OH-terminated α-cristobalite SiO2(101) (4.9 single silanols/nm²), etch step (*O)2Si(OH)2 + H2O(g) + H2O(g) → (*O)Si(OH)3 + *OH + H2O(g) (H2O breaking the Si-O back bond, with a second H2O as the proton's relay; once the site has reacted with 1 H2O), 1.63 nm² cell | transition-state theory on ωB97M-V//r2SCAN+rVV10 with a CCSD(T) cluster correction (remark: r2SCAN+rVV10 missed its lab check on barriers; a higher saddle may lie on the way) | log10 of the rate constant of crossing the barrier in s⁻¹ (from the adsorbed state, 25 °C) -10.5 | log10 of the rate constant of crossing the barrier in s⁻¹ (from the adsorbed state, 250 °C) -1.0 | log10 of the rate constant of crossing the barrier in s⁻¹ (from the adsorbed state, 600 °C) 4.1
otherwise H-covered Si(001)-2×1, reaction GeH3Cl(g) → GeH3* + Cl* (dissociative adsorption) at the two atoms of one dimer (bare Si and bare Si), 2.36 nm² cell | transition-state theory on r2SCAN+rVV10 (remark: this method missed its lab check on barriers) | log10 of the rate constant of crossing the barrier in s⁻¹ (from the adsorbed state, 800 °C) 11.9 | log10 of the rate constant of crossing the barrier in s⁻¹ (from the adsorbed state, 1000 °C) 12.0
otherwise clean Si0.5Ge0.5(001)-(2×1) strained to the Si lattice constant (−2.0%), reaction SiCl2* → SiCl* + Cl* (decomposition of an adsorbed fragment; the group's Cl moves to a surface Ge atom that is bonded to its site) bridging neighbouring atoms of two dimers in one row (Si and Si), 2.36 nm² cell | transition-state theory on RPBE//r2SCAN+rVV10 (remark: r2SCAN+rVV10 missed its lab check on barriers; one random arrangement of the alloy; the reference surface relaxed to a lower form) | log10 of the rate constant of crossing the barrier in s⁻¹ (400 °C) 7.8 | log10 of the rate constant of crossing the barrier in s⁻¹ (600 °C) 8.9 | log10 of the rate constant of crossing the barrier in s⁻¹ (800 °C) 9.6 | log10 of the rate constant of crossing the barrier in s⁻¹ (1000 °C) 10.1